When RbAgZrS3 [P21/m] is calculated with HSE06, the computed smallest direct gap is 1.78 eV and the computed band gap with SOC is 1.68 eV.
We ran r2SCAN on CuAlSiO4 [I-4] and found that its computed smallest direct gap is 1.47 eV.
We ran r2SCAN on Ba7B4S13 [C2/c] and found that its computed smallest direct gap is 2.82 eV.
We ran HSE06 on Sr3Bi2Se6 [R-3m] and found that its computed smallest direct gap is 1.39 eV and its computed band gap with SOC is 0.79 eV.
We ran HSE06 on BaGa2Ge2O8 [C2/c] and found that its computed smallest direct gap is 5.34 eV.
When In3VO6 [Ia-3] is calculated with HSE06, the computed smallest direct gap is 2.23 eV, the ρ_calc is 6.61 g/cm3 and the energy above the convex hull of competing phases is 34 meV per atom.
When stillwellite-type LaGeBO5 [P31] is calculated with HSE06, the computed smallest direct gap is 6.15 eV, the ρ_calc is 5.16 g/cm3 and the energy above the convex hull of competing phases is -12 meV per atom.
When Ag2MgSiTe4 [I-42m] is calculated with HSE06, the computed smallest direct gap is 1.43 eV and the computed band gap with SOC is 1.20 eV.